When Au (111) (Fm3̄m) on a K₂PtS₂ (001) (Immm) substrate is calculated with r2SCAN+rVV10 with HSE06 band edges (remark: this method failed a lab check: a barrier's change between two metals on one substrate), the n-type Schottky barrier height is 1.88 eV and the p-type Schottky barrier height is 0.525 eV. We ran DFT (r2SCAN) on Ca2 O8 Pt3 in No. 166 and found that its bulk modulus B_0 is 133 GPa. We ran HSE06 + spin-orbit coupling on InSb/In0.6875Al0.3125Sb on InSb(001) and found that its ΔE_c (second layer relative to the first layer) is 0.316 eV, its ΔE_v (first layer relative to the second layer) is 0.0553 eV, its calculated band gap E_g of the first layer is 0.0771 eV and its calculated band gap E_g of the second layer is 0.448 eV. We ran r2SCAN+rVV10 with HSE06 band edges on P21/m HfSe3(001) on P42/mnm SnO2(100) and found that its ΔE_v (film relative to the substrate) is 3.11 eV and its ΔE_c (film relative to the substrate) is 1.08 eV. When Fm-3m CaS(100) on R-3m Ba2NF(10-14) is calculated with r2SCAN+rVV10 with HSE06 band edges, the ΔE_v (film relative to the substrate) is -0.576 eV and the ΔE_c (film relative to the substrate) is 0.980 eV. When Co1 In1 Tc1 in No. 107 is calculated with DFT (r2SCAN), the total magnetic moment per atom is 0.42 μB per atom. We ran r2SCAN+rVV10 on SnS (100) (Pnma) on BaCu₄S₃ (011) (Cmcm) and found that its W_sep is 0.544 J/m2, its smallest cross-interface atomic separation is 2.29 Å and its interface dipole (ID) is -0.275 eV. When Ir2 Si1 in No. 62 is calculated with DFT (r2SCAN), the bulk modulus B_0 is 303 GPa. When a Rb₂Se (111) (Fm3̄m)/LiCoO₂ (0001) (R3̄m) heterostructure is calculated with r2SCAN+rVV10 with HSE06 band edges, the ΔE_v (film relative to the substrate) is 0.400 eV and the ΔE_c (film relative to the substrate) is -1.22 eV. We ran r2SCAN+rVV10 with HSE06 band edges on a GaAsO₄ (0001) (P3₁21)/MoTe₂ (0001) (P6₃/mmc) heterostructure and found that its ΔE_v (film relative to the substrate) is -3.09 eV and its ΔE_c (film relative to the substrate) is 1.01 eV. When ThOS (001) (P4/nmm) on WSe₂ (0001) (P6₃/mmc) is calculated with r2SCAN+rVV10, the W_sep is 0.310 J/m2, the smallest cross-interface atomic separation is 3.62 Å and the interface dipole (ID) is 0.0408 eV. When PtTeSe/PtSeTe bilayer is calculated with r2SCAN+rVV10 with HSE06 band edges (remark: this method failed a lab check: barrier for holes), the ΔE_v (bottom layer relative to the top layer) is 0.555 eV. When a CaSe (100) (Fm3̄m)/SrS (100) (Fm3̄m) heterostructure is calculated with r2SCAN+rVV10 with HSE06 band edges, the ΔE_v (film relative to the substrate) is 0.807 eV and the ΔE_c (film relative to the substrate) is 0.237 eV. When Rh2 Si1 Y1 in No. 194 is calculated with DFT (r2SCAN), the bulk modulus B_0 is 168 GPa. We ran r2SCAN+rVV10 on DyH₂ (111) (Fm3̄m) on LaPt₂ (111) (Fd3̄m) and found that its smallest cross-interface atomic separation is 1.73 Å and its work function of the film minus that of the substrate is -0.857 eV. We ran r2SCAN+rVV10 on Li₂S (110) (Fm3̄m) on GaAs (110) (F4̄3m) and found that its W_sep is 1.12 J/m2, its smallest cross-interface atomic separation is 2.46 Å and its interface dipole (ID) is -1.35 eV. When PdGe (111) (Pnma) on CaF₂ (111) (Fm3̄m) is calculated with r2SCAN+rVV10, the smallest cross-interface atomic separation is 2.29 Å and the interface dipole (ID) is 0.599 eV. We ran r2SCAN+rVV10 with HSE06 band edges on Fm-3m GeTe(100) on Fd-3m ZnGa2O4(100) and found that its ΔE_v (film relative to the substrate) is 4.06 eV and its ΔE_c (film relative to the substrate) is -0.0746 eV. When TaC (100) (Fm3̄m) on Ti₂AlC (0001) (P6₃/mmc) is calculated with r2SCAN+rVV10, the W_sep is 3.96 J/m2, the smallest cross-interface atomic separation is 2.22 Å and the work function of the film minus that of the substrate is -1.18 eV. We ran r2SCAN+rVV10 on ML MoS₂ in contact with Ca₂N and found that its work of adhesion W_adh for rigid separation is 1.50 J/m2, its height of the monolayer above the substrate surface is 2.56 Å, its WF of the contact is 3.58 eV and its shift of the vacuum level caused by the 2D overlayer is 1.04 eV. When P4/nmm BiOI(001) on Pm-3m KMgF3(100) is calculated with r2SCAN+rVV10 with HSE06 band edges, the ΔE_v (film relative to the substrate) is 2.24 eV and the ΔE_c (film relative to the substrate) is -5.55 eV. Measurements on Pd on CdSe find a Schottky barrier for electrons of 0.42 eV (n-type). We ran r2SCAN+rVV10 with HSE06 band edges on Pd (111) (Fm3̄m) on a CdSe (110) (F4̄3m) substrate, coincidence cell 3 (remark: this method failed a lab check: a barrier's change between two metals on one substrate) and found that its n-type Schottky barrier height is -0.187 eV and its p-type Schottky barrier height is 1.58 eV. When R-3 NaBiO3(0001) on F-43m CdTe(111)B is calculated with r2SCAN+rVV10, the W_sep is 0.533 J/m2, the smallest cross-interface atomic separation is 2.27 Å and the interface dipole (ID) is -2.25 eV. When Fm-3m Au(111) on Immm RbO(011) is calculated with r2SCAN+rVV10, the smallest cross-interface atomic separation is 3.46 Å and the interface dipole (ID) is 3.51 eV. When F-43m BeTe(100) on Fm-3m SrO(100) is calculated with r2SCAN+rVV10, the W_sep is 1.35 J/m2, the smallest cross-interface atomic separation is 1.51 Å and the interface dipole (ID) is 3.58 eV. We ran r2SCAN+rVV10 with HSE06 band edges on a Bi₂OS₂ (001) (P4/nmm)/CaGa₂As₂ (101̄4) (R3̄m) heterostructure and found that its ΔE_v (film relative to the substrate) is -1.64 eV and its ΔE_c (film relative to the substrate) is -1.10 eV. We ran r2SCAN+rVV10 on SiC (110) (F4̄3m) on MgO (100) (Fm3̄m) and found that its W_sep is 1.80 J/m2, its smallest cross-interface atomic separation is 1.73 Å and its interface dipole (ID) is 2.54 eV. When HfSSe/ZrSSe bilayer is calculated with r2SCAN+rVV10, the areal binding energy is 13.9 meV/Å², the vdW gap width is 3.43 Å and the interfacial dipole shift is -0.0251 eV. We ran r2SCAN+rVV10 on P-3m1 TiTe2(0001) on F-43m GaN(111)A and found that its smallest cross-interface atomic separation is 1.94 Å and its interface dipole (ID) is 0.151 eV. When ScPt₃ (110) (Pm3̄m) on KTbS₂ (101̄4) (R3̄m) is calculated with r2SCAN+rVV10 (remark: this method failed a lab check: work of separation), the W_sep is 1.93 J/m2. When Im-3m Cr(100) on P21/c Ag2SiS3(001) is calculated with r2SCAN+rVV10 (remark: this method failed a lab check: work of separation), the W_sep is 1.74 J/m2. We ran r2SCAN+rVV10 with HSE06 band edges on ML MoS₂ in contact with Rh (110) (remark: this method failed a lab check: a barrier's change between two contacts, against spectra) and found that its n-type Schottky barrier height is 0.833 eV and its p-type Schottky barrier height is 1.24 eV.